Within DFT (r2SCAN), orthorhombic In$_{4}$IrNiSc$_{2}$ (space group Amm2, No. 38) is found to have a σ$_{abs}$/V for a small spherical nanoparticle in water at λ = 400–700 nm of 15 μm²/μm³ and a σ$_{abs}$/V for a small spherical nanoparticle in water at λ = 700–1350 nm of 5.5 μm²/μm³.

Within r2SCAN+U, triclinic CoNb$_{3}$P$_{6}$O$_{24}$ (space group P1, No. 1) is found to have an electron effective mass at 6° from [011] of 48 m₀.